Computed values

* CuSi2 (Fm-3m), (211) surface: r2SCAN meta-GGA workfunction 4.8 eV
* Ta-Pd-Pt compound TaPdPt₂ (P2₁/m, #11), (001)-oriented surface: r2SCAN meta-GGA workfunction 5.0 eV
* cubic perovskite barium ruthenate, (111)-oriented surface: r2SCAN meta-GGA workfunction 3.6 eV
* Fe3Ni3B2 (P21), (10-3) surface: r2SCAN meta-GGA workfunction 4.9 eV
* Ac-In compound AcIn₃ (P6₃/mmc, #194), (303̄1)-oriented surface: r2SCAN+rVV10 workfunction 3.5 eV
* V₆IrSi (vanadium iridium silicide) (Pm3̄, #200), (210)-oriented surface: r2SCAN meta-GGA workfunction 4.2 eV
* Li-Ga-Al compound Li₅Ga₂Al₂ (P3̄m1, #164), (011̄1)-oriented surface: DFT (PBEsol) workfunction 3.1 eV
* Y-Mn-Fe compound Y₂Mn₃Fe (R3̄m, #166), (0001)-oriented surface: r2SCAN meta-GGA workfunction 2.7 eV
* α-tungsten monoboride (I4₁/amd, #141), (110)-oriented surface: r2SCAN meta-GGA workfunction 4.7 eV
* BaNi₉P₅ (barium nickel phosphide) (P6₃/mmc, #194), (0001)-oriented surface, NSP calculation: r2SCAN meta-GGA workfunction 3.4 eV
* Cu3ScS4 (I-42m), (100) surface: r2SCAN meta-GGA workfunction 5.5 eV
* Pd-Ag-Hg compound Pd₂AgHg (I4/mmm, #139), (100)-oriented surface: r2SCAN meta-GGA workfunction 4.7 eV